| Compound | Space group | Method | Remark | Result | measured |
|---|---|---|---|---|---|
| Pb₄SSe₂Te | R3m | PET-OMat-S (machine-learned potential) | - | shear modulus (Hill average) 21.90 GPa; Young's modulus (Hill average) 56.12 GPa; elastic constant C11 70.75 GPa; elastic constant C12 24.47 GPa; elastic constant C13 34.08 GPa; elastic constant C33 58.82 GPa | - |
| TaNbN2 | Imm2 | MACE-MPA-0+D3(BJ) (machine-learned potential) | - | shear modulus (Hill average) 163.4 GPa; Young's modulus (Hill average) 429.3 GPa; Poisson's ratio (Hill average) 0.314; longitudinal speed of sound in a polycrystal 7.185 km/s; transverse speed of sound in a polycrystal 3.741 km/s; elastic Debye temperature 564.9 K | - |
| CuAu-ordered GaP₀.₅As₀.₅ | P4̄m2 | PET-OMAD-S (machine-learned potential) | - | shear modulus (Hill average) 40.70 GPa; Young's modulus (Hill average) 102.7 GPa; elastic constant C11 134.9 GPa; elastic constant C12 27.62 GPa; elastic constant C13 53.24 GPa; elastic constant C33 106.4 GPa | - |
| Au₃Al₂GaS₆ | Cm | PET-OMat-S (machine-learned potential) | - | shear modulus (Hill average) 9.06 GPa; Young's modulus (Hill average) 25.03 GPa; Poisson's ratio (Hill average) 0.382; longitudinal speed of sound in a polycrystal 2.967 km/s; transverse speed of sound in a polycrystal 1.296 km/s; elastic Debye temperature 152.6 K | - |
| ordered RbBr₀.₅I₀.₅ | P4/mmm | PET-MAD-S 1.6+D3(BJ) (machine-learned potential) | - | shear modulus (Hill average) 10.59 GPa; Young's modulus (Hill average) 25.84 GPa; elastic constant C11 36.93 GPa; elastic constant C12 3.42 GPa; elastic constant C13 5.25 GPa; elastic constant C33 36.74 GPa | - |
| In₃Se₂S | Cm | SevenNet-0+D3(BJ) (machine-learned potential) | - | shear modulus (Hill average) 13.27 GPa; Young's modulus (Hill average) 35.30 GPa | - |
| LiCdBi | F4̄3m | PET-OMat-S (machine-learned potential) | - | shear modulus (Hill average) 20.01 GPa; Young's modulus (Hill average) 51.02 GPa; elastic constant C11 58.89 GPa; elastic constant C12 27.27 GPa; elastic constant C44 23.42 GPa; Poisson's ratio (Hill average) 0.275 | - |
| SnGeSTe | R3m | DFT (PBEsol) | - | shear modulus (Hill average) 27.19 GPa; Young's modulus (Hill average) 67.31 GPa; elastic constant C11 93.19 GPa; elastic constant C12 25.10 GPa; elastic constant C13 27.80 GPa | - |
| Fe2CoNi | P3m1 | EAM (force field) | - | shear modulus (Hill average) 41.83 GPa; Young's modulus (Hill average) 114.0 GPa; elastic constant C11 204.6 GPa; elastic constant C12 150.2 GPa; elastic constant C13 68.29 GPa; elastic constant C33 261.4 GPa | - |
| rock-salt SnSe | Fm-3m | DFT-LDA | - | shear modulus (Hill average) 30.90 GPa; Young's modulus (Hill average) 79.00 GPa; elastic constant C11 154.3 GPa; elastic constant C12 11.97 GPa; elastic constant C44 16.29 GPa; Poisson's ratio (Hill average) 0.278 | SnSe (Pnma): shear modulus = 9.7 GPa (ultrasonic pulse echo); SnSe (α, Pnma): Young's modulus = 39 GPa, Poisson's ratio = 0.22 |
| TiSiO4 | Cmmm | rigid-ion Morse (force field) | - | shear modulus (Hill average) 128.7 GPa; Young's modulus (Hill average) 332.8 GPa; Poisson's ratio (Hill average) 0.293; longitudinal speed of sound in a polycrystal 10.31 km/s; transverse speed of sound in a polycrystal 5.579 km/s; elastic Debye temperature 879.3 K | - |
| GaAlAsSb | P3m1 | DFT (r2SCAN) | - | shear modulus (Hill average) 38.99 GPa; Young's modulus (Hill average) 97.14 GPa; elastic constant C11 122.8 GPa; elastic constant C12 41.45 GPa; elastic constant C13 26.79 GPa | - |
| PtRu₃Ge₂Si₂ | Amm2 | MACE-MPA-0 (machine-learned potential) | - | shear modulus (Hill average) 69.73 GPa; Young's modulus (Hill average) 184.0 GPa; Poisson's ratio (Hill average) 0.320; longitudinal speed of sound in a polycrystal 5.079 km/s; transverse speed of sound in a polycrystal 2.616 km/s; elastic Debye temperature 359.7 K | - |
| CdHg₃Zn₂S₆ | P3m1 | PET-MAD-S 1.6 (machine-learned potential) | - | shear modulus (Hill average) 17.97 GPa; Young's modulus (Hill average) 49.08 GPa; elastic constant C11 81.14 GPa; elastic constant C12 49.39 GPa; elastic constant C13 45.12 GPa; elastic constant C33 109.4 GPa | - |
| Co₂NCl | P4̄m2 | DFT (PBE) | - | shear modulus (Hill average) 27.79 GPa; Young's modulus (Hill average) 76.54 GPa; elastic constant C11 201.1 GPa; elastic constant C12 25.12 GPa; elastic constant C13 67.02 GPa; elastic constant C33 222.6 GPa | - |
| FeCo₂Ni₄Cu | Pmm2 | EAM (force field) | - | shear modulus (Hill average) 69.44 GPa; Young's modulus (Hill average) 182.5 GPa; Poisson's ratio (Hill average) 0.314; longitudinal speed of sound in a polycrystal 5.403 km/s; transverse speed of sound in a polycrystal 2.812 km/s; elastic Debye temperature 419.3 K | - |
| Re₃Mn₃In₂C₂ | Pmmm | PET-OMat-S (machine-learned potential) | not the ground state | shear modulus (Hill average) 81.54 GPa; Young's modulus (Hill average) 207.4 GPa; energy relative to the P4mm order -21.82 meV/atom | - |
| MgCoO2 | R-3m | PET-OMat-S (machine-learned potential) | - | shear modulus (Hill average) 102.3 GPa; Young's modulus (Hill average) 248.5 GPa; elastic constant C11 289.6 GPa; elastic constant C12 78.11 GPa; elastic constant C13 66.51 GPa; elastic constant C33 301.0 GPa | - |
| vacancy-ordered double perovskite Rb₂TiCl₆ | Fm3̄m | DFT (PBEsol) | - | shear modulus (Hill average) 7.46 GPa; Young's modulus (Hill average) 18.99 GPa; elastic constant C11 21.00 GPa; elastic constant C12 10.35 GPa; elastic constant C44 9.36 GPa | - |
| rock salt MgS | Fm3̄m | DFT (r2SCAN) | - | shear modulus (Hill average) 58.45 GPa; Young's modulus (Hill average) 142.8 GPa; elastic constant C11 158.2 GPa; elastic constant C12 49.09 GPa; elastic constant C44 61.20 GPa | - |
| MgO | F-43m | DFT-LDA | - | shear modulus (Hill average) 47.47 GPa; Young's modulus (Hill average) 127.2 GPa; elastic constant C11 158.2 GPa; elastic constant C12 118.7 GPa; elastic constant C44 84.18 GPa | MgO (Fm-3m): Young's modulus = 310 GPa (ceramic, 298 K); MgO (periclase, Fm-3m): shear modulus = 131 GPa (298 K, VRH aggregate from single-crystal moduli) |
| MnCo₇ | P4/mmm | MEAM (force field) | - | shear modulus (Hill average) 79.83 GPa; Young's modulus (Hill average) 210.3 GPa; elastic constant C11 270.6 GPa; elastic constant C12 152.9 GPa; elastic constant C13 153.8 GPa; elastic constant C33 266.0 GPa | - |
| Ti₄ZnSnC₂ | P6̄m2 | PET-OMat-S (machine-learned potential) | - | shear modulus (Hill average) 75.87 GPa; Young's modulus (Hill average) 188.6 GPa; elastic constant C11 252.3 GPa; elastic constant C12 78.29 GPa; elastic constant C13 61.12 GPa; elastic constant C33 203.8 GPa | - |
| MgHgZnTe₃ | C222₁ | SevenNet-l3i5+D3(BJ) (machine-learned potential) | - | shear modulus (Hill average) 13.50 GPa; Young's modulus (Hill average) 36.50 GPa; highest zone-centre vibration of the computed cell 260.8 cm⁻¹; energy relative to the Imm2 order 0.388 meV/atom | - |